Calculated properties

When I-doped SnO<sub>2</sub> (P42/mnm, 2.08% of O sites substituted, 1.1×10²¹ cm⁻³) (periodic array of neutral dopants, undoped r2SCAN lattice, site symmetry m, no SOC) is calculated with LAK on r2SCAN geometries (remark: the same calculation in HSE06 missed its lab check; another form is close in energy, and other methods may prefer it; the Fermi level is uncertain), the height of the Fermi level above the valence band top is 3.625 eV and the doping-induced increase in optical bandgap is 1.623 eV.
When Zn<sub>2</sub>SnO<sub>4</sub> (P<sub>4122</sub>) doped to 1.5×10²¹ cm⁻³ with Sb on the Zn sublattice (6.25% of sites) (charge-neutral periodic doping, site bonded to 4 oxygen atoms, cell fixed to the undoped r2SCAN lattice, dopant site symmetry 2, no spin-orbit interaction) is calculated with TASK on r2SCAN geometries (remark: the same calculation in HSE06 missed its lab check; the Fermi level is uncertain), the height of the Fermi level above the valence band top is 4.219 eV and the doping-induced increase in optical bandgap is 1.325 eV.
When rhombohedral InGaZnO<sub>4</sub> (R3m) with As substituting for 11.1% of the Zn (1.4×10²¹ dopants per cm³) (crystal with Ga and Zn in different layers, neutral dopants repeated periodically, lattice constants of the undoped crystal (r2SCAN), site symmetry 1, SOC excluded) is calculated with r2SCAN (remark: the same calculation in HSE06 missed its lab check; another form is close in energy, and other methods may prefer it), the height of the Fermi level above the valence band top is 3.096 eV, the doping-induced increase in optical bandgap is 1.360 eV, the m*<sub>opt</sub> (electrons) is 0.498 m_e and the intraband plasma frequency is 1.94 eV.
When wurtzite CdSe (P63mc) with Cl on 2.78% of the Se sites (4.9×10²⁰ cm⁻³) (periodic array of neutral dopants, at the undoped r2SCAN+rVV10 lattice, no spin-orbit coupling) is calculated with LAK on r2SCAN geometries (remark: the same calculation in HSE06 missed its lab check), the height of the Fermi level above the valence band top is 2.417 eV, the doping-induced increase in optical bandgap is 1.092 eV, the m*<sub>opt</sub> (electrons) is 0.344 m_e and the intraband plasma frequency is 1.40 eV.